Calculated properties

NbMnAl [P6_3/mmc], treated as non-magnetic | rev-vdW-DF2 | density of states within about 0.4 eV of the Fermi level: 1.440 states/eV per atom
NpSi [P2_1/m], +1.5% biaxial strain parallel to (100) | LDA | density of states within about 0.4 eV of the Fermi level: 2.401 states/eV per atom | largest spin moment on one atom: 2.939 μB
MnAl6 [Cmcm], +2.4% shear strain between [001] and [100] | HISS | density of states within about 0.4 eV of the Fermi level: 0.205 states/eV per atom
HfTi2PdNi3P4 [Pm], +2% biaxial strain parallel to (001) | SCAN | density of states within about 0.4 eV of the Fermi level: 0.352 states/eV per atom
SbIr7 [Fm-3m] | vdW-DF-cx | density of states within about 0.4 eV of the Fermi level: 0.746 states/eV per atom
Ti12Cu3Ni [I4/mmm], -1% uniaxial strain along [110] | optB88-vdW | density of states within about 0.4 eV of the Fermi level: 1.074 states/eV per atom
Hf4CN [I4_1md] | optB86b-vdW | density of states within about 0.4 eV of the Fermi level: 0.495 states/eV per atom
Mn4CoPd15 [P4/mmm], on the lattice of Mn4CoNi15 | PBEsol | density of states within about 0.4 eV of the Fermi level: 0.950 states/eV per atom | spin polarisation near the Fermi level: 17.64 % | largest spin moment on one atom: 3.085 μB
TiCoPtZn [I-4m2] | HSEsol | density of states within about 0.4 eV of the Fermi level: 0.265 states/eV per atom | largest spin moment on one atom: 1.769 μB
Fe3In4 [C2/m], at 16 GPa | SCAN+rVV10 | density of states within about 0.4 eV of the Fermi level: 0.545 states/eV per atom | largest spin moment on one atom: 2.304 μB
Ni2Pd4Cu3Al3 [P3m1], using the Ni2Pd4Cu3Sn3 cell parameters | revTPSS | density of states within about 0.4 eV of the Fermi level: 0.605 states/eV per atom
ZrAuIn [P4_2/mmc] | SCAN | density of states within about 0.4 eV of the Fermi level: 0.559 states/eV per atom
RuIrO4 [Pmn21], +1.2% biaxial strain in the (001) plane | r2SCAN (remark: doubtful: the average over energy may be far from the value at the Fermi level itself, and can even change the other way) | density of states within about 0.4 eV of the Fermi level: 0.475 states/eV per atom
Hf2Zr2RuRh3 [Cm] | PBEsol | density of states within about 0.4 eV of the Fermi level: 0.499 states/eV per atom | energy relative to the Amm2 order with 40% unlike pairs: 14.46 meV/atom
W2VSnS8 [Imm2], -2.25% equibiaxial strain in (010), other strain components zero | HSE06+D3(BJ) (remark: doubtful: the cells may be in different spin or electronic states, so their differences needn't come from the stated change) | density of states within about 0.4 eV of the Fermi level: 0.147 states/eV per atom | spin polarisation near the Fermi level: 24.02 % | largest spin moment on one atom: 1.378 μB
TiFeCoSi [P4_222] | OFR2 | density of states within about 0.4 eV of the Fermi level: 0.484 states/eV per atom | spin polarisation near the Fermi level: 62.67 % | largest spin moment on one atom: 0.661 μB
BaTa4C6 [P4/mmm], +2% [110] uniaxial strain, lateral dimensions fixed | r2SCAN | density of states within about 0.4 eV of the Fermi level: 0.489 states/eV per atom | energy relative to the unstrained cell: 4.351 meV/atom | uniaxial stress, positive in tension: 4.678 GPa
AgAuGa2Se4 [Ama2] | PBEsol | density of states within about 0.4 eV of the Fermi level: 0.203 states/eV per atom | energy relative to the I-4 order: 55.70 meV/atom
CoPdAu2In [P3m1], -1% axial strain in the [0001] direction | r2SCAN | density of states within about 0.4 eV of the Fermi level: 0.465 states/eV per atom | largest spin moment on one atom: 2.142 μB | energy relative to the unstrained cell: 0.656 meV/atom | uniaxial stress, positive in tension: -1.366 GPa
HfZrV6Ge4 [Amm2], +2.4% biaxial strain in the (001) plane, other dimensions held | HSE06 (remark: doubtful: the average over energy may be far from the value at the Fermi level itself, and can even change the other way) | density of states within about 0.4 eV of the Fermi level: 0.316 states/eV per atom
Cd3Y4Fe2 [P2/m], treated as non-magnetic | SCAN+rVV10 | density of states within about 0.4 eV of the Fermi level: 0.854 states/eV per atom
Ca3Cu2O4Cl2 [I4/mmm], -2% biaxial strain in the (100) plane | rev-vdW-DF2 | density of states within about 0.4 eV of the Fermi level: 0.144 states/eV per atom
Zr3SnSe6Te2 [P1], at 3 GPa | EV93 | density of states within about 0.4 eV of the Fermi level: 0.218 states/eV per atom
In3Al3P5Sb [P3m1], +1.5% biaxial strain in the (10-10) plane | PBEsol | density of states within about 0.4 eV of the Fermi level: 0.112 states/eV per atom | energy relative to the unstrained cell: 3.946 meV/atom | mean in-plane stress, positive in tension: 1.782 GPa